{"compound": "α-gallium mononitride", "system": "phosphorus-iron pair (P_N–Fe_Ga), ground-state structure at each charge state q", "method": "DFT-r2SCAN", "remark": "not checked against measurements", "lowest eigenvalue of the elastic dipole tensor in charge state 0 (positive for lattice expansion) [eV]": 16.4, "second-largest principal component of the elastic dipole tensor for charge state 0 (positive if the defect expands the lattice) [eV]": 18.4, "elastic dipole tensor, max. principal value (q = 0, > 0 for expansion) [eV]": 18.4}